First-principles data

crystal  symmetry  theory  result
Ba6PdPt  R-3  r2SCAN meta-GGA  photon-energy span of the hyperbolic band 0.00 eV; chroma √(a*² + b*²) 16; L* 79; a* (CIE 1976 L*a*b*) -8; yellowness (b*) 13; lowest principal plasma energy 1.93 eV
SrNiCd2  Cmcm  r2SCAN meta-GGA  photon-energy span of the hyperbolic band 0.00 eV; chroma √(a*² + b*²) 7; L* 82; a* (CIE 1976 L*a*b*) 0.00; yellowness (b*) 7; lowest principal plasma energy 2.99 eV
NiPdSb₂  #164  r2SCAN meta-GGA  photon-energy span of the hyperbolic band 0.00 eV; chroma √(a*² + b*²) 12; L* 83; a* (CIE 1976 L*a*b*) 1; yellowness (b*) 12; lowest principal plasma energy 4.67 eV
Sr₂Mg₁₄Cd₃  #166  r2SCAN meta-GGA  photon-energy span of the hyperbolic band 0.00 eV; chroma √(a*² + b*²) 1; L* 91; a* (CIE 1976 L*a*b*) 1; yellowness (b*) -1; lowest principal plasma energy 4.21 eV
tetragonal strontium disilicide  -  r2SCAN meta-GGA  photon-energy span of the hyperbolic band 0.00 eV; chroma √(a*² + b*²) 13; L* 72; a* (CIE 1976 L*a*b*) 9; yellowness (b*) 10; lowest principal plasma energy 2.86 eV
zirconium silicon sulfide (ZrSiS)  #129  r2SCAN meta-GGA  photon-energy span of the hyperbolic band 0.34 eV; chroma √(a*² + b*²) 3; L* 73; a* (CIE 1976 L*a*b*) -1; yellowness (b*) 2; lowest principal plasma energy 1.07 eV
CaCdPb  #189  r2SCAN meta-GGA  photon-energy span of the hyperbolic band 0.00 eV; chroma √(a*² + b*²) 2; L* 82; a* (CIE 1976 L*a*b*) 0.00; yellowness (b*) 2; lowest principal plasma energy 1.99 eV
indium bismuthide (InBi)  #129  r2SCAN meta-GGA  photon-energy span of the hyperbolic band 0.00 eV; chroma √(a*² + b*²) 8; L* 87; a* (CIE 1976 L*a*b*) -5; yellowness (b*) 6; lowest principal plasma energy 2.70 eV
ThCoP  #187  r2SCAN meta-GGA  photon-energy span of the hyperbolic band 0.00 eV; chroma √(a*² + b*²) 6; L* 69; a* (CIE 1976 L*a*b*) 5; yellowness (b*) -3; lowest principal plasma energy 2.82 eV
AuSn₂P  #166  r2SCAN+rVV10  photon-energy span of the hyperbolic band 0.00 eV; chroma √(a*² + b*²) 2; L* 88; a* (CIE 1976 L*a*b*) 2; yellowness (b*) -1; lowest principal plasma energy 7.33 eV
Sn₃Bi₂Sb₆  #166  r2SCAN+rVV10  photon-energy span of the hyperbolic band 0.00 eV; chroma √(a*² + b*²) 1; L* 93; a* (CIE 1976 L*a*b*) -1; yellowness (b*) 0.00; lowest principal plasma energy 2.57 eV
BaIn6  Cmmm  r2SCAN meta-GGA  photon-energy span of the hyperbolic band 0.00 eV; chroma √(a*² + b*²) 3; L* 89; a* (CIE 1976 L*a*b*) 0.00; yellowness (b*) 3; lowest principal plasma energy 4.34 eV
LiGe  #10  r2SCAN meta-GGA  photon-energy span of the hyperbolic band 0.00 eV; chroma √(a*² + b*²) 3; L* 85; a* (CIE 1976 L*a*b*) 0.00; yellowness (b*) -3; lowest principal plasma energy 3.88 eV
Au2SnSb3  R-3  r2SCAN+rVV10  photon-energy span of the hyperbolic band 0.00 eV; chroma √(a*² + b*²) 2; L* 84; a* (CIE 1976 L*a*b*) 1; yellowness (b*) -2; lowest principal plasma energy 3.82 eV
Pd₈Pt₁₁Zn₅  #123  r2SCAN meta-GGA  photon-energy span of the hyperbolic band 0.00 eV; chroma √(a*² + b*²) 5; L* 85; a* (CIE 1976 L*a*b*) 2; yellowness (b*) 4; lowest principal plasma energy 2.14 eV
Ti₂CO  #166  r2SCAN meta-GGA  photon-energy span of the hyperbolic band 0.63 eV; chroma √(a*² + b*²) 25; L* 77; a* (CIE 1976 L*a*b*) -4; yellowness (b*) 24; lowest principal plasma energy 3.32 eV
Heusler MgPd₂Sb  -  r2SCAN meta-GGA  photon-energy span of the hyperbolic band 0.00 eV; chroma √(a*² + b*²) 7; L* 74; a* (CIE 1976 L*a*b*) -7; yellowness (b*) -2; lowest principal plasma energy 5.83 eV
PtCuIn₃Sn  #160  r2SCAN+rVV10  photon-energy span of the hyperbolic band 0.00 eV; chroma √(a*² + b*²) 8; L* 82; a* (CIE 1976 L*a*b*) -1; yellowness (b*) -8; lowest principal plasma energy 6.55 eV
Ti₂GaN  #194  r2SCAN+rVV10  photon-energy span of the hyperbolic band 0.00 eV; chroma √(a*² + b*²) 4; L* 79; a* (CIE 1976 L*a*b*) -4; yellowness (b*) 1; lowest principal plasma energy 3.63 eV
PdAsS  #198  r2SCAN meta-GGA  photon-energy span of the hyperbolic band 0.00 eV; chroma √(a*² + b*²) 10; L* 69; a* (CIE 1976 L*a*b*) 9; yellowness (b*) -6; lowest principal plasma energy 2.93 eV
LiFeP  P4/nmm  r2SCAN+rVV10  photon-energy span of the hyperbolic band 0.00 eV; chroma √(a*² + b*²) 1; L* 73; a* (CIE 1976 L*a*b*) -1; yellowness (b*) 0.00; total solar absorptance of a smooth, flat surface 56 %
TaSeS₂  #11  r2SCAN meta-GGA  photon-energy span of the hyperbolic band 1.37 eV; chroma √(a*² + b*²) 13; L* 69; a* (CIE 1976 L*a*b*) -1; yellowness (b*) 13; lowest principal plasma energy 1.51 eV
Mg2Ga  I41/amd  r2SCAN meta-GGA  photon-energy span of the hyperbolic band 0.00 eV; chroma √(a*² + b*²) 1; L* 93; a* (CIE 1976 L*a*b*) 0.00; yellowness (b*) 0.00; lowest principal plasma energy 5.33 eV
CaHgGa  P-6m2  r2SCAN meta-GGA  photon-energy span of the hyperbolic band 0.00 eV; chroma √(a*² + b*²) 20; L* 86; a* (CIE 1976 L*a*b*) -1; yellowness (b*) 20; lowest principal plasma energy 4.14 eV
Pd₂InSe₃  #164  r2SCAN+rVV10  photon-energy span of the hyperbolic band 0.00 eV; chroma √(a*² + b*²) 2; L* 79; a* (CIE 1976 L*a*b*) 0.00; yellowness (b*) -2; lowest principal plasma energy 2.63 eV
LiMg2Pd  Fm-3m  r2SCAN meta-GGA  photon-energy span of the hyperbolic band 0.00 eV; chroma √(a*² + b*²) 22; L* 93; a* (CIE 1976 L*a*b*) -7; yellowness (b*) 21; lowest principal plasma energy 7.28 eV
YBiTe₈  #99  r2SCAN meta-GGA  photon-energy span of the hyperbolic band 1.20 eV; chroma √(a*² + b*²) 1; L* 82; a* (CIE 1976 L*a*b*) 1; yellowness (b*) 1; lowest principal plasma energy 0.21 eV
Li₂Mg₂In  #160  r2SCAN meta-GGA  photon-energy span of the hyperbolic band 0.00 eV; chroma √(a*² + b*²) 9; L* 86; a* (CIE 1976 L*a*b*) 5; yellowness (b*) -7; lowest principal plasma energy 5.39 eV
K2PtSn2  Cmmm  r2SCAN+rVV10  photon-energy span of the hyperbolic band 0.18 eV; chroma √(a*² + b*²) 19; L* 66; a* (CIE 1976 L*a*b*) 14; yellowness (b*) 12; lowest principal plasma energy 2.08 eV
BaCdGe  #194  r2SCAN meta-GGA  photon-energy span of the hyperbolic band 0.00 eV; chroma √(a*² + b*²) 9; L* 73; a* (CIE 1976 L*a*b*) 5; yellowness (b*) 8; total solar absorptance of a smooth, flat surface 53 %
AgIrO3  Cmcm  r2SCAN meta-GGA  photon-energy span of the hyperbolic band 0.12 eV; chroma √(a*² + b*²) 25; L* 59; a* (CIE 1976 L*a*b*) 2; yellowness (b*) 25; lowest principal plasma energy 0.84 eV
BiNbS₂  #187  r2SCAN+rVV10  photon-energy span of the hyperbolic band 0.65 eV; chroma √(a*² + b*²) 6; L* 72; a* (CIE 1976 L*a*b*) 5; yellowness (b*) -3; lowest principal plasma energy 1.57 eV